Simulation summary

| crystal | space group | case | functional | remark | result |
|---|---|---|---|---|---|
| reaction of WF6 with HBr to form WBrF5 and HF in the gas phase | - | - | r²SCAN-D4//ωB97X-D3(BJ) | the same calculation in ωB97M-V missed its lab check on transition metals' reaction enthalpies | 298 K reaction enthalpy 45.8 kJ mol⁻¹ |
| bixbyite In2O3 | - | pair made of an aluminum atom occupying an indium lattice site and a magnesium atom occupying an indium lattice site (AlIn–MgIn), charge 0, spin 1/2, on the In site with 6 O at a mean 2.18 Å and the In site with 6 O at a mean 2.19 Å, about C1 symmetry, nucleus: In with 6 O at 2.12 to 2.26 Å, 2.26 Å from the atom with the most spin | r²SCAN on HSE06 geometries | a lower, rearranged state exists | quadrupolar coupling constant CQ of ¹¹⁵In -156 MHz; N↑ − N↓ in the atom's Voronoi cell -0.007 electrons |
| Ti2AlC | P63/mmc | magnesium diffusing interstitially | r2SCAN | - | magnetic moment of Mg in the lowest-energy state 0 μB; defect-induced volume change upon relaxation, lowest-energy state 17.1 Å³; d_min(Mg-Al) in the lowest-energy configuration 2.86 Å; d_min(Mg-Ti) in the lowest-energy configuration 2.91 Å |
| clean, distorted cubic TaN(100) surface | - | C atom (bonded to H and 2 C, and to Ta of the surface; C-C 1.37 to 1.48 Å, C-surface Ta 2.82 Å; one of 4 alike) of intact adsorbed benzene, coverage 0.65 per nm² | r²SCAN+rVV10 | the thin slab distorts; the surface is metastable, as it has a lower form | d(C–H) 1.09 Å; height along the surface normal, measured from the adsorbate-free slab's topmost heavy atom 1.9 Å |
| amorphous indium-gallium oxide (1:5 In:Ga) | - | O atom (bonded to 3 Ga; 3.85 Å from the defect) at interstitial H (charge -1; as a hydroxyl; nearest metals Ga at 2.5 Å, Ga at 2.5 Å, Ga at 2.6 Å, Ga at 2.6 Å and Ga at 3.0 Å) | HSE06 on r²SCAN geometries | such values missed their lab check; a learned potential made the glass; metals trap two of the electrons, and in HSE06 such forms are almost never as stable as charge +1 | ¹⁷O quadrupolar coupling constant C_Q 3.41 MHz |
| a-In–Ga–Zn–O with cation ratio In:Ga:Zn = 2:1:3 | - | O atom (neighbours Ga at 1.84 Å (which has 4 O), Zn at 2.00 Å (5 O), Zn at 2.05 Å (4 O), Ga at 2.14 Å (5 O)), defect-free, quenched sample 7 | HSE06 ΔSCF on r²SCAN geometries | not checked against measurements; a learned potential made the glass | EB(O 1s) − ⟨EB(O 1s, defect-free film)⟩ -0.46 eV |
| O_i in the interfacial region of GeO2 on Ge(001) | - | 5.2 Å into the amorphous GeO2 from interface 1, bonded to 1 Ge + 1 O at charge 0, bonded to 2 Ge at charge -2 | HSE06 | one site in one model; the defect moves or rebonds away from this site; its depth differs with its charge | M_tot (spin) for charge state -2 0.00 μB; distance from the O atom to its nearest bonded neighbor, Ge, in the -2 charge state 1.732 Å; intrinsic atomic orbital charge, O atom, q = -2 -0.86 e |
| single Cu adatom at a close-packed step on vicinal Ni(100) | - | - | transition-state theory on r²SCAN+rVV10 with RPBE's prefactor | this method missed its lab check on barriers | Γ_hop per path on the terrace at 25 °C 470 s⁻¹; Γ_hop per path on the terrace at 100 °C 44000 s⁻¹; Γ_hop per path on the terrace at 250 °C 7.8e+06 s⁻¹; Γ_hop per path on the terrace at 400 °C 1.4e+08 s⁻¹ |
| beta-Ga2O3 | - | gold atom occupying a gallium lattice site (AuGa), charge +1, spin 1/2, on the Ga site with 6 O at a mean 2.00 Å, about C1 symmetry | r²SCAN on HSE06 geometries | - | summed spin population Σρ(Au) 0.39 electrons; summed spin population Σρ(Ga) 0.00 electrons; summed spin population Σρ(O) 0.61 electrons |
| 4H-SiC | - | pair made of a magnesium atom occupying a silicon lattice site and a phosphorus atom occupying a silicon lattice site (MgSi–PSi), 4H polytype, charge -1, on the Si site with 4 C at 1.88 to 1.89 Å, atom: P with 4 C at 1.73 to 1.84 Å, part of the defect | PBEsol ΔSCF on r²SCAN geometries | such values missed their lab check, which had only other elements | P 2p binding energy minus that of phosphorus substituting for silicon in charge state +1 -0.95 eV |
| amorphous gallium-zinc oxide (1:1 Ga:Zn) | - | H atom (neighbours Ga at 1.63 Å (which has 5 O), Zn at 2.19 Å (4 O); nearest O at 2.50 and 2.51 Å) at interstitial H (charge -1; as H on metal; nearest metals Ga at 1.6 Å, Zn at 2.2 Å, Ga at 2.5 Å, Zn at 2.9 Å and Zn at 3.0 Å) | LAK on r²SCAN geometries | such values missed their lab check, which had only other elements; a learned potential made the glass; usually not the lowest form at this charge | nuclear quadrupole coupling constant C_Q of ²H 0.059 MHz; η (EFG) 0.13 |
| elementary step CH3N* + * → CH2N* + H* on Ni2Al3(10-11) with Al termination | - | - | optB88-vdW//rev-vdW-DF2 | the same calculation in rev-vdW-DF2 missed its lab check | Ea from the adsorbed reactant 0.77 eV |
| interstitial H near the interface of amorphous La2O3 on amorphous SiO2 | - | 4.2 Å into the amorphous SiO2 from interface 1, bonded to 1 O at charge +1, bonded to 1 Si at charge -1 | HSE06 | one site in one model; shallow levels aren't counted; its depth differs with its charge | most stable defect charge state with the Fermi energy at the amorphous La2O3 valence-band edge 1 e; equilibrium charge state at EF = EC in a-La2O3 -1 e |
| amorphous Ga-Zn oxide (Ga:Zn = 1:2) | - | O atom (bonded to 1 Ga and 3 Zn; 3.58 Å from the defect) at an O vacancy with one H 2.4 Å away (charge -1; as H on metal; the missing O was bonded to 1 Ga and 3 Zn; the metals nearest to the vacant site are Zn at 1.6 Å, Ga at 1.8 Å, Zn at 2.0 Å, Zn at 2.5 Å and Zn at 3.5 Å) | LAK on r²SCAN geometries | such values missed their lab check; a learned potential made the glass; metals trap two of the electrons, and in HSE06 such forms are almost never as stable as charge +1 | ¹⁷O quadrupolar coupling constant C_Q 2.59 MHz |
| the reaction Mo(C6H6)2* → Mo(C6H6)* + C6H6* on Mo(110) | - | - | harmonic transition-state theory on r²SCAN+rVV10//rev-vdW-DF2 | the same calculation in rev-vdW-DF2 missed its lab check on barriers; an adsorbate's ring lies on the surface, and has nearly left its metal; the path may rise further; only an estimate, as no saddle converged | log10 kb (s⁻¹ per site, unit coverages) at 300 °C -20.2 |
| gaseous C3H9B3Cl9N3Si3 (SMILES Cl[Si](Cl)(Cl)CB1NB(C[Si](Cl)(Cl)Cl)NB(C[Si](Cl)(Cl)Cl)N1) | - | from the crystal with space group R3c, 2 formula units per primitive cell | rev-vdW-DF2 | - | total dipole moment 4.85 D; minimum harmonic wave number 13 1/cm; ⟨Si–Cl⟩ 2.055 Å; ⟨B–N⟩ 1.434 Å; ⟨B–C⟩ 1.584 Å; ⟨Si–C⟩ 1.855 Å |
| SiO2 (amorphous, Si-CH3 coverage 4.1 nm⁻²) | - | C atom (bonded to 3 H and C; one of 4 alike) of intact adsorbed Hf(OEt)4, coverage 0.34 per nm² | HSE06 ΔSCF on r²SCAN+rVV10 geometries | not checked against measurements; one small patch, and a learned potential made the glass | core-level C 1s binding-energy shift (relative to C bonded to 3 H and C in gaseous Hf(OEt)4) -0.97 eV |
| GeTe | R3m | polar rhombohedral structure, in shear on (0001) along [-12-10], other stresses relaxed | r2SCAN | this method missed its lab check; the functionals may not fail in the same way; the crystal gives way abruptly | ideal shear strength (first maximum of the true stress) 0.79 GPa |
| reaction Ni(acac)2* → Ni(acac)* + acac* on Ni/Si-terminated NiSi(111) precovered with 3.9 CH3 per nm² | - | 1.54 nm² cell, acac: acetylacetonate | optB88-vdW//rev-vdW-DF2 | the same calculation in rev-vdW-DF2 missed its lab check on clean surfaces' barriers; the path may rise further; a lower path may have been missed; any barrier to entering the layer is left out; only an estimate, as no saddle converged; DFT didn't follow the whole path | saddle-point energy with respect to the gaseous reactant -1.26 eV |
| wurtzite ZnO | P63mc | K on Zn's site, charge -1, no free-carrier scattering, 1e20 defects/cm³ | r²SCAN + T-matrix and Boltzmann transport | this method missed its lab check on dopants that give free carriers; the longest shear waves are probably too slow | mean phonon-defect scattering rate at 0.5 THz (mass perturbation only) 0.0020 ns⁻¹; mean phonon-defect scattering rate at 1 THz (mass perturbation only) 0.029 ns⁻¹ |
| bare (111)-oriented Pt | - | band of the antisymmetric Pt-O stretch of O bonded to three Pt (2 modes per cell) at the reacting site after the step MoO2Cl2 → MoOCl2* + O*, 1.1 nm² cell | r²SCAN+rVV10 | the product may have lower forms | average length of the stretching bonds 2.035 Å; k∥ (Cartesian, interatomic, along the bond) 8.1 eV/Å² |
| a-In–Ga–Zn–O with cation ratio In:Ga:Zn = 1:3:2 | - | Zn atom (bonded to 5 O; 3.40 Å from the defect) at interstitial H (charge -1; as H on metal; nearest metals Ga at 1.8 Å, In at 2.1 Å, Ga at 2.5 Å, Zn at 2.6 Å and Ga at 2.6 Å) | HSE06 on r²SCAN geometries | such values missed their lab check; a learned potential made the glass; usually not the lowest form at this charge | ⁶⁷Zn quadrupolar coupling constant C_Q 24.1 MHz |
| Cl on O's site in amorphous In-Ga-Zn oxide (In:Ga:Zn = 2:2:1) | - | - | r2SCAN | a learned potential made the glass; not checked against measurements; a lower hop is often missed; one hop doesn't show how mobile it is; the sites that gave a value needn't be typical | site-to-site standard deviation of the lowest single-hop migration barrier of Cl in charge state +1 0.45 eV |
| HfSi grown by thermal ALD on Si-terminated HfSi(210) (indexed with b < c < a) from Hf(N(CH3)2)4 and Si2H6 in sequence | - | doses: 10 Pa for 2 s then 100 Pa for 10 s, with 5 s purges | a mean-field microkinetic model on rev-vdW-DF2 (worse than guessing on published processes) | this model missed its lab check; growth from the precursor alone may be false; the model has no sink for the precursor's carbon, so any that stays limits growth; saturation is unsure, as dense layers rebuild the surface; no growth of HfSi, with solid C favoured; that may be false, as this functional puts deposition too far uphill | net areal density of Hf atoms added per cycle at 100 °C 0.00 atoms/nm²; net areal density of Si atoms added per cycle at 100 °C 0.00 atoms/nm²; net areal density of Hf atoms added per cycle at 200 °C 0.013 atoms/nm²; net areal density of Si atoms added per cycle at 200 °C 0.026 atoms/nm²; net areal density of Hf atoms added per cycle at 400 °C 0.00 atoms/nm²; net areal density of Si atoms added per cycle at 400 °C 0.00 atoms/nm² |
| Ga3AlP4 | P-43m | oxygen atom occupying a phosphorus lattice site (OP), an ordered alloy | HSE06 | - | nearest-neighbour O–Al distance, charge state +1 1.87 Å; Δr(O) from the lattice site, q = +1 0.38 Å; nearest-neighbour O–Al distance, charge state 0 1.85 Å; Δr(O) from the lattice site, q = 0 0.55 Å; nearest-neighbour O–Al distance, charge state -1 1.74 Å; Δr(O) from the lattice site, q = -1 0.87 Å |
| the aqueous reaction H2O + C6H8O3Si (SMILES O[Si](O)(O)c1ccccc1) → Si(OH)4 + C6H6 (SMILES c1ccccc1) | - | undissociated molecules at 1 mol/L in pure water, no explicit solvent | ωB97M-V/SMD//B3LYP-D4 | checked against only a few measurements | Gibbs free energy of reaction at 25 °C -110.6 kJ mol⁻¹; reaction energy (electronic, no ZPE or thermal corrections) -97.5 kJ mol⁻¹ |
| Ta substituting for Si at the coincidence interface of Si-terminated CoSi2(111) with two sheets of graphene | - | one solute atom per 1.10 nm², matched at 3:7 surface cells, rotated by 10.9°, graphene strained by 0.1% and 0.1% | r²SCAN+rVV10 | not checked against measurements; an idealized interface, with no sites tried inside the graphene | fracture-surface segregation energy of a substitutional solute relative to bulk CoSi2, solute on the CoSi2 side (negative if bound) -0.27 eV |
| OsSi | Pm-3m | free-standing 1.91 nm thick (100) film, 13 atomic layers, both faces Si-terminated | PBEsol on rescaled r²SCAN geometries | functionals differ widely on its moments | g(EF), electronic density of states per atom at the Fermi level 0.433 states/(eV atom) |
| restructured surface of fluorine-containing amorphous Al2O3 following uptake of 7.2 HF per nm² | - | removal of one surface atom as AlF3(g), 1.11 nm² cell | r²SCAN+rVV10 | not checked against measurements; a rebuilt layer, which a real surface needn't reach; an upper bound; one patch of a glass that a learned potential made | removal energy at the easiest site found, with any ligands taken from the surface 2.68 eV |
| CH3 on Cp-precovered Ru(0001) (1.3 Cp/nm²) | - | 1.59 nm² cell | optB88-vdW//rev-vdW-DF2 | the same calculation in rev-vdW-DF2 missed its lab check on clean surfaces; the clean surface's cell may differ in width | E_ads − E_ads(clean surface), positive if weaker 0.09 eV |
| Si–C bond breaking by F⁻ in aqueous solution for SiF3–C6H5, a cluster model of an unexposed or plasma-treated low-k dielectric film | - | 3 further explicit waters, etchant at 1 mol/L, associative path | ωB97M-V/SMD//B3LYP-D4 | this method missed its lab check | maximum Gibbs energy rise from the reactants or any minimum to a later transition state at 25 °C 117.5 kJ mol⁻¹; log10 of the Eyring rate constant per bond (s⁻¹) at 25 °C and 1 M etchant -7.8; base-10 logarithm of the second-order rate constant per bond in L/(mol·s) from the Eyring equation at 25 °C and infinite dilution -4.3 |
| reactant complex of the gas-phase protolysis Mo((CH3)3CN)2(N(CH3)2)2 + CH3OH → Mo((CH3)3CN)2(N(CH3)2)(CH3O) + HN(CH3)2 | - | singlet | ωB97X-D3(BJ) | - | Mo-N bond length (bond that breaks during the reaction) 1.98 Å; MBO of the Mo–N bond that breaks in the reaction 0.71; H-O bond length (bond that breaks during the reaction) 0.98 Å; MBO of the H–O bond that breaks in the reaction 0.89; Mo-O internuclear distance for the bond formed in going from reactants to products 3.70 Å; Mo–O Mayer BO (bond made in the reaction) 0.06 |